First-principles data

compound & space group & functional & remark & formation energy [eV per atom] \\
\hline
NbMoSe$_{4}$ & P$\bar{3}$m1 & HSE06 hybrid DFT & doubtful: it includes the strain energy of another functional's geometry & -0.85 \\
Sc$_{3}$RuRh$_{2}$Ga$_{3}$ & P$\bar{6}$2m & MS-B86bl & doubtful: it includes the strain energy of another functional's geometry & -0.79 \\